DFT results

TaMo2WSe8 (space group Pmm2)
functional: GFN1-xTB (tight binding)
DOS within ~0.4 eV of E_F: 0.391 states/eV per atom
Voigt–Reuss–Hill shear modulus: 28.50 GPa
Young's modulus (Voigt–Reuss–Hill average): 72.03 GPa
highest zone-center phonon frequency of the computed cell: 297.8 cm^-1
mixing enthalpy with respect to Pmm2 TaW3Se8 and Pmm2 TaMo3Se8: -13.54 meV atom⁻¹
Voigt-Reuss-Hill Poisson ratio ν_VRH: 0.264

Ti7Co6 (space group R-3m, rhombohedral)
functional: GGA-PBEsol
DOS within ~0.4 eV of E_F: 1.111 states/eV per atom